First-principles data

[optB86b-vdW] potassium copper phosphide K2CuP in Cmcm, orthorhombic: formation energy = -0.4 eV per atom
[r2SCAN+U] praseodymium copper oxide PrCuO3 in Pnma, orthorhombic: formation energy = -2.2 eV per atom